DFT results

Q: What does r²SCAN+rVV10 give for C18H18N4O6 (P1)?
A: The mh* along a is 0.91 m_0 and the hole effective mass along b* is 42 m_0.

Task: estimate the r²SCAN result for Na5AgF6 (C2/m).
Answer: effective hole mass 4° away from the [101] direction 7.2 m_0